DFT results

LAK predicts that CO2 (space group #136) (pressure: 2 GPa) has an average electron effective mass of 0.67 m_e. PBEsol+DMFT gives HfPdCdAl (space group #216) a maximum long-time d-shell magnetic moment in the paramagnetic phase of 0.000 Bohr magnetons, a maximum instantaneous local moment of a d shell of 0.758 Bohr magnetons and a QP mass enhancement of 1.006. r²SCAN gives Li4CdN2 (space group #12) ((0001) biaxial strain, ε = +1.2%) an atomic volume of 11.2 Å³/atom. GGA-PBEsol gives Ta5VIrSb (space group Pmm2) (remark: without LO-TO splitting) a highest phonon wavenumber at q = 0 (without LO–TO splitting) of 264 cm^-1. GGA-PBEsol gives Ni5Cu3 (space group #65) an atomic volume of 10.7 Å³/atom. r²SCAN predicts that Sc4PAsBi2 (space group P2/m) has a heat of formation of -1.22 eV/atom. r2SCAN+SOC gives HfPd2In (space group #123) a near-Fermi-level density of states (DOS, window half-width ≈ 0.2 eV) of 0.564 states/eV per atom. TASK predicts that beta-MoGe2 (space group #139) (uniaxial strain ε = -1.5% along [100]) has a near-Fermi-level density of states (DOS, window half-width ≈ 0.2 eV) of 0.139 states/eV per atom.